Simulation summary

1. Si(111)-H surface, neutral Te atom on Si's site, 1.15 nm² simulation cell: rev-vdW-DF2//r²SCAN+rVV10 (remark: r2SCAN+rVV10 missed its lab check; includes a rearrangement of the surface) segregation energy from the eighth atomic layer to the second atomic layer (negative if favourable) -0.48 eV, segregation energy from the eighth atomic layer to the third atomic layer (negative if favourable) -0.16 eV